Calculated properties

crystal & symmetry & functional & spin Hall conductivity σSH from the r2SCAN meta-GGA [ħ/e S/cm] & σSH (r2SCAN, spin ∥ spin current) [ħ/e S/cm] \\
\hline
BiIn4Te3 & R-3m & r2SCAN, intrinsic part, bands filled at 300 K & 270 & 85 \\